NiAs-type SnCu in P63/mmc, neutral O interstitial, 32-atom cell by DFT-PBEsol -> electronic density of states near the Fermi level (within about 0.4 eV) 0.323 states/eV per atom
Mo2CuNiAl8 in P4/mmm by DFT-r2SCAN -> electronic density of states near the Fermi level (within about 0.4 eV) 0.176 states/eV per atom
Li2Si in R-3m, Si_Li^{0} defect (13-fold site), cell size N_atoms = 24 by DFT-PBE -> electronic density of states near the Fermi level (within about 0.4 eV) 0.229 states/eV per atom
B20 PtAl in P213, neutral Al-on-Pt antisite, 32-atom cell by DFT-PBEsol -> electronic density of states near the Fermi level (within about 0.4 eV) 0.178 states/eV per atom
ZrTi3Si3Ge in Pm by DFT-PBE -> electronic density of states near the Fermi level (within about 0.4 eV) 0.414 states/eV per atom
ordered NbS1.5Se0.5 in P3m1, Ta_Nb defect (site 4 of 4), doped with 25% tantalum by GFN1-xTB (tight binding) -> electronic density of states near the Fermi level (within about 0.4 eV) 0.929 states/eV per atom
Ti2HfCN2 in I4/mmm by DFT-r2SCAN -> electronic density of states near the Fermi level (within about 0.4 eV) 0.357 states/eV per atom
Ge2Si5C5 in Cm by optB88-vdW -> electronic density of states near the Fermi level (within about 0.4 eV) 0.134 states/eV per atom